Simulation summary

BaMgTe2 (space group Cmcm) | r²SCAN | atomic volume 37 Å³ per atom
Na2Al2SeS3 (space group P1) | HSE | atomic volume 24 Å³ per atom